Simulation summary

[DFT (PBEsol)] H-covered Si(001)-2×1, band of the Si-H stretch of SiH bonded to three Si (one mode per cell) at the reacting site before the step BH3(g) + H* → BH2* + H2(g) (at a surface Ge atom next to Si), 2.4 nm² cell: harmonic frequency = 2095 cm^-1
[DFT (PBEsol)] a-SiO2 (4.1 OH/nm²), band of the O-H stretch of OH bonded to Si (2 modes per cell) at the reacting site before the step O-H* + Si(nPr)Cl3 → O-Si(nPr)Cl2* + HCl, 1.5 nm² cell (remark: such values missed their lab check in r2SCAN+rVV10; one small patch, and a learned potential made the glass): harmonic freq. (intensity-weighted avg.) = 3742 cm^-1